Calculated properties

shorted FeCAP made of (001)-oriented Pca21 ZrO2 and (111)-oriented, titanium-terminated TiN electrodes, 8 cation planes thick, rock-salt TiN strained to fit the film, abrupt single-domain model, polarization counted from cubic fluorite, with 1/2 O removed for each outermost cation at its top interface, polarized toward the top interface; HSE06 band edges on the r2SCAN+rVV10 line-up (remark: this method missed its lab check; a band edge is near the Fermi level in r2SCAN+rVV10, so carriers may spill into the film; electrons in the film probably pin an interface's barrier); electron barrier (interface that the polarization points away from) 1.27 eV; electron barrier (interface that the polarization points toward) 0.64 eV; hole barrier (interface that the polarization points away from) 4.29 eV; hole barrier (interface that the polarization points toward) 4.93 eV
Ir(CH2CHCH2)(CO)2 on Ir(100); rev-vdW-DF2 (remark: this method missed its lab check); formation energy (against Ir(s), CH4(g), H2O(g) and H2(g)) 3.68 eV
Rh/Ag(111) (single adatom); transition-state theory on r2SCAN+rVV10 (remark: this method missed its lab check on barriers; only a scale, as the barrier is under 3 kT); rate per path of hopping in the easiest direction (25 °C) 3.7e+11 s⁻¹; rate per path of hopping in the easiest direction (100 °C) 5.1e+11 s⁻¹; rate per path of hopping in the easiest direction (250 °C) 7.4e+11 s⁻¹; rate per path of hopping in the easiest direction (400 °C) 9.1e+11 s⁻¹
gaseous Rh(thd)(CO)2, name: dicarbonyl(2,2,6,6-tetramethyl-3,5-heptanedionato)rhodium; G0W0@ωB97X-D3(BJ)//ωB97X-D3(BJ) (remark: not checked against measurements); binding energy of occupied level 19 (counted from the highest, with levels of like energy grouped) 15.0 eV; binding energy of occupied level 20 (counted from the highest, with levels of like energy grouped) 15.2 eV; binding energy of occupied level 21 (counted from the highest, with levels of like energy grouped) 15.4 eV; binding energy of occupied level 22 (counted from the highest, with levels of like energy grouped) 15.6 eV; binding energy of occupied level 23 (counted from the highest, with levels of like energy grouped) 15.8 eV; binding energy of occupied level 24 (counted from the highest, with levels of like energy grouped) 15.9 eV